PBE run on ordered In₀.₅GaAl₀.₅O₃ in R3 finished: me* = 0.24 m_e
PBEsol run on La₂YAlO₆ in P4/mmm finished: me* = 0.63 m_e
PBE run on ordered Hf₀.₅Zr₀.₅O₂ in R3̄m finished: me* = 0.91 m_e
r²SCAN run on cubic perovskite CsPbBr₃, uniaxially strained by -1.5% along [110] (remark: doubtful: the result may have an error that comes from the set-up or the analysis) finished: me* = 0.22 m_e
PBE run on GaB4P5 in Cm finished: me* = 0.30 m_e
PBE run on GeSi3O8 in C2/m, +2% biaxial strain in the (010) plane, other dimensions held finished: me* = 0.39 m_e
r²SCAN run on ScPtSb in F-43m, on the lattice of ScNiSb finished: me* = 1.09 m_e
WC run on ordered Sn₀.₂₅Si₀.₇₅O₂ in C2/m finished: me* = 0.38 m_e